Simulation summary

Compound  Symmetry  System  Theory  Remark  Result  experiment
L12 TiCo3  Pm-3m  Ge substituting for Co, 1 in 24  PET-OMat-S (machine-learned potential)  -  substitution energy -0.7 eV  -
CaGeSeO6  P312  (11-20) surface, 4.9 Å film  r2SCAN+D3(BJ)  -  surface energy 1.0 J/m²  -
Ti-V-Pd compound Ti2VPd8  C2/m  -  SevenNet-0 (machine-learned potential)  doubtful: it relaxed to a cell whose proportions differ from the given one's by over 8%  bulk modulus 160 GPa  -
beta-dichromium nitride  -  indium substituting for chromium (InCr), 1 in every 18 substituted  r²SCAN  -  lattice constant a 4.745 Å; lattice constant c 4.496 Å; mean distance from the doped site to its 3 nearest neighbours 2.228 Å; change in volume per atom 3.208 %  -
cobalt tungsten silicide Co2WSi2  I4/mmm  titanium substituting for tungsten (TiW), 1 in every 5 substituted  HSE12s  doubtful: the average over energy may be far from the value at the Fermi level itself, and can even change the other way  density of states within about 0.4 eV of the Fermi level 0.259 states/eV per atom  -
W2Mo3S5Se5  Cm  neutral Se vacancy (site 5 of 5), 30-atom cell, from the pure elements  r2SCAN+rVV10  -  formation energy 2.9 eV  -
cesium zinc arsenide Cs4ZnAs2  R-3m  neutral zinc monovacancy (VZn), relative to the pure elements, supercell of 28 atoms  GGA-PBEsol  -  formation energy 1.4 eV  -
CoFCl  P2_1/m  -  r2SCAN+rVV10  doubtful  mean electron effective mass 9.24 electron masses  -
KLi2Sb  -  (010) film, about 14 Å thick (on the ordered crystal's own axes), with Na for the outermost Li  GW (G₀W₀@PBE)  -  calculated smallest direct gap 1.336 eV  -
NaGeBiTe3  P3m1  neutral bismuth interstitial (Bi_i), 24-atom simulation cell  DFT-LDA  doubtful: the moment doesn't fit the electron count, so bands are partly filled on this k-mesh  net spin moment of the cell 0.505 μB; largest spin moment on one atom 0.118 μB  -
monoclinic ZrO2  P21/c  (110) surface, 7.3 Å film  r²SCAN  -  electron affinity 2.0 eV  ZrO2 (phase not stated): electron affinity 2.5 eV
Zn2ZrTi2SnO10  Cm  -  r²SCAN  -  energy of mixing from Zn2ZrTi3O10 and Zn2ZrSn3O10 in the Cm structure 19.59 meV/atom  -
SrZrO3 (strontium zirconate)  Pnma  -  HSE  -  calculated widest gap near the Fermi level 5.310 eV; calculated gap between filled and empty levels 5.310 eV  -
cerium cobalt germanide CeCoGe  P4/nmm  (1 0 0) surface, 4.1 Å thick film  r²SCAN  -  density of states within about 0.2 eV of the Fermi level 1.297 states/eV per atom; spin polarisation near the Fermi level 60.42 %; largest spin moment on one atom 0.627 μB  -
PtCoNiCu3  Cm  -  GGA-PBEsol  -  volume 12 Å³ per atom  -
lanthanum copper iridium germanide LaCuIrGe2  I-4m2  rhodium substituting for iridium (RhIr), 1 in every 5 substituted  r²SCAN  -  density of states within about 0.4 eV of the Fermi level 0.610 states/eV per atom  -
Cr4Ru  -  (100) film, about 10 Å thick ({210} on the underlying cubic axes), with W for the outermost Cr  DFT-LDA  -  work function 4.6 eV  -
BiAsSe3  -  neutral arsenic-on-selenium antisite defect (AsSe) (next to 3 As and 3 Bi) in a sheet, 45-atom simulation cell  HSE  -  work function 6.0 eV  -
Mo3SnS7Te  P3m1  V substituting for Mo (site 1 of 3), 1 in 9  SevenNet-0 (machine-learned potential)  doubtful: it includes the strain energy of another functional's geometry  substitution energy 0.4 eV  -
AlHf4C2Se  P-6m2  (11-20) surface, 6.6 Å thick film  GGA-PBEsol  -  surface energy 2.4 J/m²  -
Sr-Au-Bi compound Sr4Au3Bi  I4/mmm  silver substituting for gold (AgAu) (site 1 of 2), 1 in every 15 substituted  optB88-vdW  doubtful: it includes the strain energy of another functional's geometry  substitution energy 0.9 eV  -
PdAgBr6  C2/m  -  PBEsol+DMFT  -  largest lasting moment of a d shell in the paramagnet 0.037 μB; largest instantaneous moment of a d shell 0.990 μB; mass enhancement of the quasiparticles 1.003  -
Au2GeSb  R-3m  (11-20) surface, 7.9 Å thick film  r²SCAN  -  mean distance to the nearest neighbour 2.660 Å; distance between the film's outermost nuclei 6.198 Å; shortest distance between two atoms 2.564 Å  -
ordered Ta0.8Nb0.2W  P4/mmm  (1 0 1) surface, 9.4 Å thick film  r2SCAN+SOC  -  calculated band gap 0.0 eV  -
Mo-Pd-Au compound MoPd12Au3  P4/mmm  nickel substituting for gold (NiAu) (site 2 of 2), 1 in every 6 substituted  GGA-PBEsol  -  lattice constant a 3.896 Å; lattice constant c 15.62 Å; mean distance from the doped site to its 12 nearest neighbours 2.737 Å; change in volume per atom -1.154 %  -
Cr2W2CN3  P-6m2  silicon substituting for carbon (SiC), 1 in every 4 substituted  MS0  -  density of states within about 0.4 eV of the Fermi level 0.495 states/eV per atom  -
niobium molybdenum nitride NbMoN2  P-31m  -  HSE  doubtful  energy of mixing from MoN and NbN in the P63/mmc structure -14.87 meV/atom  -
palladium nickel germanide Pd3NiGe4  Pm  arsenic substituting for germanium (AsGe) (next to 2 Ge, 2 Ni and 4 Pd), 1 in every 16 substituted  GGA-PBEsol  -  substitution energy 0.3 eV  -
ordered ZnSe0.8Te0.2  Cm  gallium substituting for zinc (GaZn) (next to 3 Se and 1 Te), 1 in every 15 substituted  r2SCAN+rVV10  -  substitution energy 1.6 eV  -
M-yttrium niobate  -  carbon substituting for oxygen (CO) (4-fold site), 1 in every 16 substituted  mBEEF  -  net spin moment of the cell 2 μB; largest spin moment on one atom 0.737 μB  -
scandium nickel silicide Sc2Ni2Si  Immm  (1 0 0) surface, 3.9 Å thick film  r²SCAN  -  density of states within about 0.2 eV of the Fermi level 0.870 states/eV per atom  -
ScKSeTe  R3m  -  r²SCAN  -  mean electron effective mass 0.69 electron masses  -